Simulation summary

| crystal | space group | system | functional | surface energy per unit area [J/m^2] |
|---|---|---|---|---|
| Nb3N2(10-11) slab | R-3c, rhombohedral | 4.3 Å slab | MACE-MPA-0 (machine-learned potential) | 2.31 |